Simulation summary

- missing oxygen atom in an amorphous InGaZnO4 network quenched at 270 K/ps, structure 3, 168 atoms per cell: HISS (remark: a learned potential made the glass; not checked against measurements; corrected for the glass's own relaxation) long-range diffusion barrier relative to the most stable site, q = +2 1.43 eV
- H interstitial in amorphous Ga-Zn-O (Ga:Zn = 1:2), structure 4, 156 atoms per cell: HSE06 (remark: a learned potential made the glass; the activation energy is too high, to judge by measurements) long-range diffusion barrier relative to the most stable site, q = +1 1.44 eV
- an O vacancy in amorphous In-Ga oxide (In:Ga = 1:2), 180-atom sample no. 3: HSE06 (relaxed in HSE06) (remark: a learned potential made the glass; not checked against measurements) long-range diffusion barrier relative to the most stable site, q = +2 1.14 eV
- H interstitial in amorphous Ga-Zn-O (Ga:Zn = 1:5), structure 7, 150 atoms per cell: r2SCAN (remark: a learned potential made the glass; the activation energy is too high, to judge by measurements) long-range diffusion barrier relative to the most stable site, q = +1 1.36 eV
- missing oxygen atom in amorphous In-Ga-Zn oxide with In, Ga and Zn in the atomic ratio 2:1:3, structure 6, 162 atoms per cell: DD-PBE0 (remark: a learned potential made the glass; not checked against measurements) long-range diffusion barrier relative to the most stable site, q = +2 1.31 eV
- interstitial H in amorphous In-Ga-Zn oxide (In:Ga:Zn = 5:1:6), 162-atom sample no. 7: r2SCAN (remark: a learned potential made the glass; the activation energy is too high, to judge by measurements) long-range diffusion barrier relative to the most stable site, q = +1 1.15 eV
- H interstitial in amorphous Ga-Zn-O (Ga:Zn = 2:1), structure 2, 168 atoms per cell: HISS (remark: a learned potential made the glass; the activation energy is too high, to judge by measurements) long-range diffusion barrier relative to the most stable site, q = +1 1.23 eV
- amorphous Ga2O3 with an O vacancy, structure 4, 180 atoms per cell: DD-PBE0 (remark: a learned potential made the glass; not checked against measurements; corrected for the glass's own relaxation; a lower path may be missing) long-range diffusion barrier relative to the most stable site, q = +2 1.72 eV